First-principles data

- Sc2Zr3N4 in C2/m, (40-1) surface: r²SCAN surface energy 1.58 J/m2
- inverse spinel NiFe2O4 in Imma: r2SCAN+U calculated Kane energy of the transition across the least direct gap 0.54 eV, calculated height of the onset of absorption above the band gap 0.71 eV, birefringence at 589 nm 0.149, refractive index at 589 nm 2.62; vs expt.: NiFe2O4 (trevorite, Fd-3m): refractive index = 2.3 (at 589 nm)
- Au1 Ni1 Sb2 in P-3m1: r²SCAN volume 20.4 Å³/atom
- orthorhombic perovskite CaRuO3: Meep, on r2SCAN wire-grid extinction ratio at 365 nm 17.7 dB, wire-grid transmittance at 365 nm 67 %
- Sc2Hf3N4 in C2/m: linear response in r2SCAN electron-phonon coupling λ in r2SCAN 0.50
- CuPt-ordered GaAs0.5P0.5: r2SCAN, without spin-orbit coupling, averaged at 300 K, over all directions mean hole mass 0.35 mₑ
- NiSi3P4 in I-42m: r²SCAN net magnetic moment 0.00 μB/atom
- ZrSnO4 in P2/c, temperature: 300: r²SCAN lattice thermal conductivity along c at 300 K by the Boltzmann equation in r2SCAN 13.65 W/(m K)
- Be4 Ir1 V1 in F-43m: r2SCAN, from the Fermi surface mean plasma frequency 3.56 eV
- (1 0 0)-oriented Ir5 Ti6 V1 surface in Cmmm: r²SCAN surface energy 2.35 J/m2
- 2H-CuAlO2 in P63/mmc: Boltzmann equation in the hybrid HSE06 share of the lattice thermal conductivity that is tunnelling between modes in HSE06 at 300 K 0.40 %, ratio of the best direction's lattice thermal conductivity to the worst's at 300 K by the Boltzmann equation in HSE06 1.53, lattice thermal conductivity in its worst direction at 300 K by the Boltzmann equation in HSE06 51.42 W/(m K), mean width of the phonons, as a share of their frequency, in HSE06 at 300 K 0.7 %, mean lattice thermal conductivity at 300 K by the Boltzmann equation in HSE06 60.58 W/(m K); vs expt.: CuAlO2 (delafossite, R-3m): thermal conductivity = 3.5 W/(m K) (298 K, bulk material)
- Ba1 La2 Ru1 in Pmmn: r²SCAN (remark: the magnetic order is undecided) largest atomic moment 0.12 μB, magnetisation 0.02 T, size of the spin polarisation at Fermi level 24 %
- InVO4-III, start: r²SCAN: G0W0@r2SCAN least direct gap by G0W0 from r2SCAN 5.37 eV, excess of the least direct gap over the band gap by G0W0 from r2SCAN 0.00 eV
- Cu2 S4 Sn1 Zn1 in I-42m: r²SCAN lattice thermal conductivity in its best direction at 300 K by the Boltzmann equation in r2SCAN 10.01 W/(m K)
- (10-10)-oriented Cs3 O1 surface in P63/mcm: r2SCAN+rVV10 work function 1.90 eV
- ordered In0.75Ga0.25Sb in I-42m: HSE06+D3 formation energy -0.13 eV/atom